Within mBEEF, triclinic Ti₅Nb₂C₆N (space group P1, no. 1) is found to have a DOS within ~0.4 eV of EF of 0.271 states/eV per atom.

Within mTASK, orthorhombic ordered WSe₁.₅Te₀.₅ (space group Pmm2, no. 25) is found to have a calculated max. energy gap near EF of 0.998 eV and a calculated E_gap (HOMO-LUMO) of 0.998 eV.

Within r²SCAN+D3(BJ), a (112̄0) slab of rhombohedral CaHfN₂ (space group R3̄m, no. 166) (slab thickness = 11.4 Å) is found to have a CBM depth below vacuum of 2.18 eV.

triclinic TaNbMoS₅Se (space group P1, no. 1) was studied in rev-vdW-DF2 (remark: doubtful: it includes the strain energy of another functional's geometry), where its enthalpy of formation equals -1.09 eV/atom.

A neutral Te vacancy (site 2 of 2) in Pb8S3SeTe4 (space group R-3m) (32-atom cell, from the pure elements) was studied in SCAN (remark: doubtful: it includes the strain energy of another functional's geometry), where its E_f equals 2.37 eV.

Within SevenNet-0+D3(BJ) (machine-learned potential), the (110) surface of MgSO4 (space group I41/amd) (11.6 Å film) is found to have a surface formation energy of 0.71 J/m².

An aluminum-on-gallium substitution (Al_Ga) in tetragonal CrPt₆Ga (space group P4/mmm, no. 123) (1 of 4 replaced) was studied in r2SCAN, where its substitution energy equals -1.05 eV.

A neutral boron self-interstitial (Bᵢ) in hexagonal CrB₂ (space group P6₃/mmc, no. 194) (supercell size: 48 atoms, chemical potential limit: Cr-rich) was studied in MS1 (remark: doubtful: it includes the strain energy of another functional's geometry), where its E_f equals 2.29 eV.